Calculated properties

With r2SCAN+SOC, we obtain for La₆P₅S [C2/m, monoclinic] a near-Fermi-level density of states (DOS, window half-width ≈ 0.4 eV) of 0.201 states/eV per atom. Calculations on a neutral V_Pd center (site 6 of 6) in Pd₃InAs [P1, triclinic] (30 atoms per supercell) with AM05 yield a near-Fermi-level density of states (DOS, window half-width ≈ 0.4 eV) of 0.414 states/eV per atom. With DFT-PBEsol, we obtain for a neutral As vacancy (8-fold site) in NpAs2 [P4/nmm] (24-atom cell) a near-Fermi-level density of states (DOS, window half-width ≈ 0.4 eV) of 2.044 states/eV per atom, a spin polarization near the Fermi level of 80.90 %, a net spin magnetisation per cell of 23.62 Bohr magnetons and a largest on-site spin moment of 2.863 Bohr magnetons. Calculations on a neutral Au_Mg center in SrMg₂ScAu₄ [R3̄m, rhombohedral] (32 atoms per supercell) with DFT-r2SCAN yield a near-Fermi-level density of states (DOS, window half-width ≈ 0.4 eV) of 0.491 states/eV per atom.